First-principles data

Formula  Case  Method  Remark  Activation barrier (from the adsorbed state) [eV]  Transition-state energy (relative to the separated reactants) [eV]  Reverse barrier [eV]  Overall barrier (largest rise from any state to a later one) [eV]
clean (-111)-oriented slab of monoclinic HfO₂  etch step CH2F2(g) → CH2F (on 1 Hf and 1 O) + F (on 1 Hf) (CH2F2 breaking its C-F bond), 1.31 nm² supercell  ωB97M-V//r2SCAN+rVV10  not checked against measurements  1.45  0.56  2.88  1.45